DFT results

We ran r2SCAN on HSE06 geometries on the H-C pair (H_i–C_i) in 4H-SiC (space group P6_3mc) (4H polytype, charge 0, spin 1/2, about Cs symmetry) and found that its integrated spin density summed over all C sites is 0.82 electrons, its integrated spin density summed over all H sites is 0.00 electrons and its integrated spin density summed over all Si sites is 0.17 electrons.